Q: What does LDA give for a neutral Al-on-P antisite (next to 4 Ga) in Ga4AlP5 (Imm2) (30-atom cell, from the pure elements) (remark: doubtful: it includes the strain energy of another functional's geometry)?
A: The formation energy E_f is 2.8 eV.

Task: estimate the PBE result for a neutral Zr vacancy defect in HfTiZr₂O₈ (I4̄2m, tetragonal) (pure-element reservoirs, 24-atom supercell) (remark: doubtful: it relaxed to a cell whose proportions differ from the given one's by over 8%).
Answer: formation energy E_f 15.9 eV